non-crystalline InGaZnO4, O atom (bonded to 1 Ga and 2 Zn; 2.93 Å from the defect) at an O vacancy holding one H (charge -1; as H on metal; the missing O was bonded to 1 In and 3 Zn; nearest metals Zn at 1.7 Å, Zn at 1.9 Å, Zn at 2.6 Å, In at 3.1 Å and Ga at 3.3 Å)
functional: r2SCAN meta-GGA
remark: not checked against measurements; a learned potential made the glass; metals trap two of the electrons, and in HSE06 such forms are almost never as stable as charge +1; without the cell's charged background, about 0.2 eV higher per unit of positive charge; with the core hole its sign may differ
O 1s binding energy shift without final-state effects, relative to the O average in the defect-free film: -0.43 eV
initial-state contribution to the O 1s binding energy shift, referenced to the same atom with no defect present: -0.09 eV

gaseous Sb(CF3)⁺, cation of: (trifluoromethyl)antimony
functional: ωB97M-V//ωB97X-D3(BJ)
lowest-energy spin multiplicity: 2

clean (110) facet of W, reaction TiCl4 → TiCl2* + Cl* + Cl* (in which further bonds part too), surface cell area 1.13 nm², p = 10 Pa
functional: transition-state theory on r²SCAN+rVV10
remark: this method missed its lab check on sticking probabilities; an upper limit; no saddle was found
log10 of the reaction probability per surface collision at 250 °C: 0.0

monoclinic HfO2(-111) hydroxylated to 2.3 bridged and 2.3 terminal OH groups/nm², surface O atom (bonded to H and 2 Hf; donating an H bond to O; 0.6 Å below the surface's top heavy atom; one of 3 alike)
functional: HSE06 ΔSCF on r²SCAN+rVV10 geometries
remark: its lab check passed, but had no case like this
O 1s BE (vs. E_vac, one-point calibration to experiment): 536.22 eV
O 1s CLS relative to the substrate component: 1.02 eV

amorphous HfO2 on amorphous SiO2, Hf atom (bonded to 6 O at 1.92 to 2.58 Å; 2.2 Å from the defect's centre; 4.7 Å into the amorphous HfO2 from the interface) at an O vacancy (charge +2; 5.5 Å into the amorphous HfO2 from the interface) in a stack
functional: r²SCAN ΔSCF on HSE06 geometries
remark: atoms' shifts narrowly missed their lab check; one small model of the interface; the frozen core made Hf's shifts 21% too large in test molecules
Hf 4f core-level shift with respect to the mean binding energy in the interior of a-HfO2 without the defect: 0.22 eV

tetragonal tantalum phosphide (I41md), free-standing 0.5 nm thick (100) film, 3-monolayer film, J ∥ [010], 300 K
functional: PBEsol on rescaled r²SCAN geometries
remark: not checked against measurements
ballistic conductance per unit width: 3.68 G₀/nm
ballistic conductance per unit cross-sectional area: 0.575 ×10¹⁵ S/m²
ballistic conductance per unit area relative to bulk: 11.3
relative conductivity σ/σ_bulk (constant-τ approximation, same τ for both): 5.49
relative contribution of the majority spin channel to the total ballistic conductance: 61 %

gaseous TiF(NH3)⁺, triplet, cation of: amminefluorotitanium
functional: ωB97M-V//ωB97X-D3(BJ)
remark: the singlet is spin-contaminated, so the true gap is probably about twice this
triplet-to-singlet electronic energy change: 0.29 eV

amorphous Al2O3 film surface with an areal OH density of 7.2/nm², reaction OH* + APTES → C9H22NO3Si* + H2O (APTES = (3-aminopropyl)triethoxysilane), lateral cell area: 1.11 nm²
functional: optB88-vdW//r²SCAN+rVV10
remark: r2SCAN+rVV10 missed its lab check on barriers; a lower path may exist; crowded by its periodic images; one patch of a glass that a learned potential made; the slab has a lower form
energy barrier with respect to the adsorbed state: 1.63 eV
transition-state level, with the zero of energy at the separated reactants: -0.86 eV

a-SiO2 surface with an areal OH density of 4.1 × 10¹⁴ cm⁻², reaction O-H* + WF6 → O-WF5* + HF (first ligand exchange), periodic cell with a 1.45 nm² cross section
functional: RPBE//r²SCAN+rVV10
remark: r2SCAN+rVV10 missed its lab check on barriers; one patch of a glass that a learned potential made
ΔE‡ relative to the adsorbed reactants: 0.68 eV
energy of the activated complex with the isolated reactants taken as zero: 0.90 eV
ΔE‡_rev (adsorbed products → TS): 0.64 eV
overall energy barrier including desorption (largest rise from any state to a subsequent one): 1.08 eV

(Y, Ta):ZrO2, antipolar orthorhombic Pbca, Y/(all cations) = 6.25%, Ta/(all cations) = 6.25%, film constrained in plane to the (001) net of the polar phase, biaxially strained by +2%, own lowest-energy orientation, alloy modeled by one Zr28Y2Ta2O64 SQS
functional: DFT-LDA
remark: not checked against measurements
total energy difference with respect to the Pca2_1 ferroelectric film: -20.5 meV per formula unit

clean NiSi(010) slab (Miller indices referred to the Pnma cell with b shortest), Cl atom (bonded to Al, and to Ni of the surface) of intact adsorbed AlCl3, surface concentration Γ = 0.89 nm⁻²
functional: PBEsol ΔSCF on r²SCAN+rVV10 geometries
remark: not checked against measurements; the thin slab distorts; the surface is metastable, as it has a lower form
Cl 2p3/2 core-level shift (CLS) from Cl bound to Al in gas-phase AlCl3 after conversion to the vacuum scale by adding the adsorbate-free surface's work function: -2.70 eV

MoO2Cl2 adsorbed on bare Rh(111), coverage 1.01 per nm², intact
functional: r²SCAN+rVV10
remark: at best metastable, as a reacted form is lower in r2SCAN+rVV10
d_min(Mo_ads-Rh_surf): 2.63 Å
d_min(Cl_ads-Rh_surf): 2.37 Å
d_min(O_ads-Rh_surf): 2.07 Å
maximum change in Mo–Cl bond length upon adsorption: 0.244 Å
maximum change in Mo–O bond length upon adsorption: 0.091 Å

dissociative electron ionisation of an isolated MoCl2(CO) molecule into MoCl(CO)⁺, atomic chlorine and 2 outgoing electrons
functional: r²SCAN-D4//ωB97X-D3(BJ)
remark: not checked against measurements; a ground state's spin is unsure
0 K thermochemical threshold energy: 11.76 eV

gas-phase reaction CH3NCHC(CH2)OH → CH2C(OH)CHN + CH3
functional: PBE0-D3(BJ)
enthalpy change for the reaction at 298 K: 332.0 kJ/mol
ΔrS at 298 K, 1 bar: 172 J/(mol K)

gaseous TeCl(OMe)⁺, doublet, cation of: chloro(methoxo)tellurium
functional: ωB97X-D3(BJ)
ZPVE: 1.177 eV
lowest harmonic vibrational wavenumber: 65 1/cm
largest harmonic wavenumber: 3212 1/cm

Si(110) surface with each topmost Si atom bonded to one H atom, etch step (*Si)(*SiH)2SiF + HF(g) → (*SiH)2SiF2 + *SiH (HF breaking the Si-Si back bond), periodic slab with a lateral area of 1.25 nm²
functional: HSE06-D3(BJ)//r²SCAN+rVV10 with a CCSD(T) cluster correction
remark: r2SCAN+rVV10 missed its lab check on barriers
reaction barrier measured from the adsorbed initial state: 2.05 eV
transition-state energy minus the sum of the isolated reactant energies: 1.79 eV
back-reaction barrier: 2.74 eV

RuAl (Pm-3m), in tension along [111], other stresses relaxed
functional: r2SCAN meta-GGA
remark: run without spin, though a magnetic state lies lower at the highest stress; past the first instability in r2SCAN
ε_trans along [1-10] at ε_axial = +15%: -3.6 %
ε_trans along [1-10] at ε_axial = +17.5%: -4.2 %
ε_trans along [1-10] at ε_axial = +20%: -4.9 %
ε_trans along [1-10] at ε_axial = +22.5%: -5.5 %
ε_trans along [1-10] at ε_axial = +25%: -6.0 %
ε_trans along [1-10] at ε_axial = +27.5%: -6.6 %

orthorhombic Sn2Zr (Fddd), crystal structure from r²SCAN, cell edges a, b, c in order of increasing length
functional: LAK
ballistic-limit conductance per cross-sectional area, current crossing the (001) plane: 0.368 ×10¹⁵ S/m²
ballistic-limit conductance per cross-sectional area, current crossing the (100) plane: 0.449 ×10¹⁵ S/m²
ballistic-limit conductance per cross-sectional area, current crossing the (010) plane: 0.393 ×10¹⁵ S/m²
ballistic-limit conductance per cross-sectional area, current crossing the (110) plane: 0.433 ×10¹⁵ S/m²
ballistic-limit conductance per cross-sectional area, current crossing the (101) plane: 0.425 ×10¹⁵ S/m²
ballistic-limit conductance per cross-sectional area, current crossing the (011) plane: 0.413 ×10¹⁵ S/m²

amorphous InGaZnO_x (In/Ga/Zn molar ratio 1/1/2), O atom (bonded to 1 Ga and 3 Zn; 3.89 Å from the defect) at interstitial H (charge +1; as a hydroxyl; nearest metals Zn at 2.6 Å, In at 2.6 Å, In at 2.8 Å, Zn at 2.8 Å and Ga at 3.0 Å)
functional: r2SCAN meta-GGA
remark: not checked against measurements; a learned potential made the glass; without the cell's charged background, about 0.2 eV higher per unit of positive charge; with the core hole its sign may differ
O 1s binding energy shift without final-state effects, relative to the O average in the defect-free film: -0.06 eV
initial-state contribution to the O 1s binding energy shift, referenced to the same atom with no defect present: 0.02 eV

beta-silicon nitride, sodium substitutional on silicon, q = -3
functional: HSE06 (partly with r²SCAN force constants) + T-matrix
remark: not checked against measurements; the defect's scattering is probably a little low; a weak resonance can come from the cell's size; this method makes the pure crystal's conductivity far too high
ν_res for phonon scattering: 3.9 THz

polar orthorhombic (Pca21) ZrO2 with Ca on 3.12% of the cation sites and compensating vacancies on 1.56% of the O sites, clamped to the polar phase's (111) plane at +1% biaxial strain, in its own lowest orientation, one quasi-random Zr31CaO63 cell
functional: r²SCAN+rVV10
remark: not checked against measurements
short lattice constant of the pseudocubic cell: 5.087 Å
second-longest pseudocubic lattice parameter: 5.117 Å
longest pseudocubic lattice parameter: 5.295 Å

gas-phase reaction [BCl2(NEt2)]2 → 2 BCl2(NEt2)
functional: PBE0-D3(BJ)
remark: not checked against measurements
ΔH_298K of dissociation: 37.6 kJ/mol
molar reaction entropy Δ_rS_m at 298 K and 1 bar: 252 J/(mol K)

gaseous YCl2(NCO)
functional: PBE0-D3(BJ)
d_Y-Cl (central atom-ligand bond): 2.438 Å
d_Y-N (central atom-ligand bond): 2.123 Å
intrinsic atomic orbital charge on the central Y: 1.39 e
QTAIM atomic charge q(Y) at the central atom: 2.20 e

Pca2_1 Hf0.5Zr0.5O2 (111) slab in vacuum (5 cation layers), polar axis c, Hf and Zr in alternate planes, in-plane lattice relaxed, with areas as cut, with 1 × (OH⁻ added on the positive face and H⁺ added on the negative face) per 45 Å² cell
functional: r²SCAN+rVV10
remark: not checked against measurements; sensitive to the arrangement of H; the k-mesh can miss a band edge
EA (bulk band edge, positive polar face): 2.03 eV
electron affinity of the P− face measured from the bulk E_C: 1.92 eV